Simulation summary

formula; space group; method; remark; formation energy [eV/atom]
Li2MgZrSe4; No. 10; r2SCAN+rVV10; doubtful: it includes the strain energy of another functional's geometry; -1.51
Yb6NbO12; No. 148; hybrid DFT (HSE06); -; -2.59
SrLuAuS3; No. 63; DFT (PBEsol); -; -1.57
Ba4SbCl5; No. 71; MACE-MPA-0 (machine-learned potential); -; -2.24
Sn4PbSeTe4; No. 8; r2SCAN+rVV10; doubtful: it includes the strain energy of another functional's geometry; -0.35
ordered Sr0.8Ba0.2O; No. 139; PBEsol+D3(BJ); -; -3.13
CuIn2; No. 225; DFT (r2SCAN); -; -0.08
CGeSi6; No. 8; DFT (PBEsol); -; 0.14
HgZn4Se4Te; No. 44; DFT (r2SCAN); -; -0.65
La3Pt6Cu2Au; No. 12; hybrid DFT (HSE06); -; -0.76
Mg2ZrAu4Ge; No. 123; DFT (r2SCAN); -; -0.40
CaSc2Au3; No. 123; rSCAN; -; -0.85